Q: What does r2SCAN give for hexagonal CoMoN2 [P6_3/mmc, no. 194]?
A: The heat of formation is -0.35 eV per atom.

Task: estimate the r2SCAN result for cubic Ba2HgSi [Fm-3m, no. 225].
Answer: heat of formation -0.49 eV per atom